DFT-PBEsol gives the band of the rock of CH3 bonded to O (4 modes per cell) at the reacting site after the step O-Hf(OMe)3* + H2O → O-Hf(OH)(OMe)2* + MeOH (earlier: Hf(OMe)4 monomer binds at O-H and loses OMe as MeOH) on α-cristobalite SiO2(101) with 4.9 single silanols per nm² (1.6 nm² cell) (remark: such values missed their lab check in r2SCAN+rVV10; the product may have lower forms) an intensity-weighted average harmonic wavenumber of 1135 cm⁻¹.